First-principles data

We ran RPBE ΔSCF on r2SCAN+rVV10 geometries on a C atom (bonded to O and Mo; one of 5 alike) of intact adsorbed Mo(CO)6 on p(2×1)-O/Mo(110) (0.5 ML, threefold hollow) (adsorption density 0.89 nm⁻²) (remark: its lab check passed, but had no case like this; at best metastable, as a reacted form is lower) and found that its C 1s BE (vs. EF, one-point calibration to experiment) is 285.98 eV.